First-principles data

Crystal & Space group & System & Functional & Result \\
\hline
Ta12P7 & P-6 & - & DFT-r2SCAN & R at λ = 450 nm 53 %; R at λ = 550 nm 55 %; R at λ = 633 nm 60 %; R at λ = 650 nm 60 % \\
Sr2PtSn & No. 11 & - & DFT-r2SCAN & 5d-projected electron count per Pt site in the occupied bands 9.4; centre of gravity of the occupied Pt 5d states with respect to the Fermi energy -2.81 eV; 5s-projected electron count per Sn site in the occupied bands 1.6; centre of gravity of the occupied Sn 5s states with respect to the Fermi energy -7.38 eV; 5p-projected electron count per Sn site in the occupied bands 3.8; centre of gravity of the occupied Sn 5p states with respect to the Fermi energy -1.89 eV \\
Sr2PtGa2 & No. 12 & - & DFT-r2SCAN & interband contribution to ε_2 at 3 eV 4.7; interband contribution to ε_2 at 5 eV 4.5 \\
Ba3Ce2ThBi6 & No. 12 & - & r2SCAN+rVV10 & minimum cerium–bismuth bond distance d_min 3.23 angstrom; minimum thorium–bismuth bond distance d_min 3.25 angstrom; minimum barium–bismuth bond distance d_min 3.55 angstrom \\
Zr2Cu2Ag & P4/mbm & - & DFT-r2SCAN & density of electronic states at ε_F 0.94 per eV per atom \\
KVI4 & No. 2 & - & r2SCAN+U+rVV10 & theoretical min. direct gap 0.87 eV; theoretical energy gap including spin-orbit interaction 0.41 eV \\
(N2H6)Br2·2H2O & No. 14 & - & r2SCAN+rVV10 & E_form -0.66 eV/atom \\
Ba7Ge3N2 & No. 65 & - & DFT-r2SCAN & net magnetic moment μ 0.00 μ_B/atom \\
Rh4Zn3Ga & P4/mmm & - & DFT-r2SCAN & average net Bader charge per Rh atom -0.52 e; average net Bader charge per Zn atom 0.48 e; average net Bader charge per Ga atom 0.64 e \\
Cr2IrB2 & No. 63 & recoil-free γ-ray resonance absorption by iridium-193 & DFT-r2SCAN & δ(Ir) relative to metallic Ir 0.39 mm/s \\
Ag3OF2 & No. 12 & - & DFT-r2SCAN & density of states effective mass for electrons 1.5 m₀; effective density of states at the conduction band edge at room temperature 4.6e+19 cm⁻³; ΔE to next CB (same spin) 0.08 eV; hole mass 2.4 m₀; m_h* (DOS) 4.0 m₀; hole effective density of states (Nv) at room temperature 2e+20 cm⁻³ \\
HfS2 (hafnium(IV) sulfide) & No. 166 & - & r2SCAN+rVV10 & basal-plane hole effective mass 2.4 m₀; m*_h,∥c 0.37 m₀ \\